| compound | system | functional | remark | isotropic Si-29 hyperfine coupling of the atom with the most spin (charge state 0) [MHz] |
|---|---|---|---|---|
| O dangling bond with a single Si back-bond near the SiO2/Si(111) interface | 4.2 Å into the a-SiO2 from interface 1 | HSE | one site in one model; the defect moves or rebonds away from this site; its rebonding leaves an atom further out short of a bond; this method missed its lab check | -260.7 |